## ordered Ga0.5Al0.5As0.75Sb0.25 (space group C2, No. 5)
PET-OMAD-S+D3(BJ) (machine-learned potential) results
remark: without LO-TO splitting
top optical phonon: 357 cm⁻¹

## Al2GaAs3 (space group R3, No. 146), at the lattice parameters of Al2GaP3
DFT (r2SCAN) results
remark: without LO-TO splitting
top optical phonon: 412 cm⁻¹

## Ga3AlP2Sb2 (space group P3m1), on the lattice of Ga3AlAs2Sb2
SevenNet-0 (machine-learned potential) results
remark: without LO-TO splitting
top optical phonon: 380 cm⁻¹

## VCoSi (space group F-43m, No. 216)
AM05 results
remark: without LO-TO splitting
top optical phonon: 377 cm⁻¹

## B7P3As2Sb2 (space group R3m, No. 160)
PET-OMat-S (machine-learned potential) results
remark: without LO-TO splitting
top optical phonon: 770 cm⁻¹

## Rb2KTlBr4 (space group P2/m, No. 10), at the lattice parameters of Rb2KTlI4
N12 results
remark: without LO-TO splitting
top optical phonon: 82 cm⁻¹

## Ti2NiAu (space group P4mm, No. 99), (100) in-plane biaxial strain of -1.2%
DFT (r2SCAN) results
remark: without LO-TO splitting
top optical phonon: 305 cm⁻¹

## SrHgO2 (space group P63/mmc)
r²SCAN+D3(BJ)-ATM results
remark: without LO-TO splitting
top optical phonon: 728 cm⁻¹

## KLa2NbO6 (space group C2/m, No. 12), (001) in-plane biaxial strain of +1%
PET-MAD-S 1.6 (machine-learned potential) results
remark: without LO-TO splitting
top optical phonon: 759 cm⁻¹

## ordered Sn0.25Si0.75 (space group Imm2, No. 44), +1.6% [001] uniaxial strain
DFT (r2SCAN) results
remark: without LO-TO splitting
top optical phonon: 465 cm⁻¹

## MoSi2-type Au2Al (space group I4/mmm)
PET-OMAD-S (machine-learned potential) results
remark: without LO-TO splitting
top optical phonon: 194 cm⁻¹

## LiScAgAl (space group F-43m)
HSE12s results
remark: without LO-TO splitting
top optical phonon: 379 cm⁻¹

## ordered Mg0.4Zn0.6S0.8Te0.2 (space group R3m, No. 160), (0001) in-plane biaxial strain of -1.5%
hybrid DFT (HSE06) results
remark: without LO-TO splitting
top optical phonon: 406 cm⁻¹

## ordered TiPtAuIn0.5Al0.5 (space group P-4m2, No. 115), at the lattice parameters of Ti2Pt2Cu2InAl
DFT (PBEsol) results
remark: without LO-TO splitting
top optical phonon: 330 cm⁻¹

## stannite Cu2ZnSiTe4 (space group I-42m), +1.2% biaxial strain in the (100) plane
DFT (r2SCAN) results
remark: without LO-TO splitting
top optical phonon: 344 cm⁻¹

## Hg2Zn3SSe4 (space group R3m), +3.6% biaxial strain in the (11-20) plane, other dimensions held
PET-OMAD-S (machine-learned potential) results
remark: without LO-TO splitting
top optical phonon: 273 cm⁻¹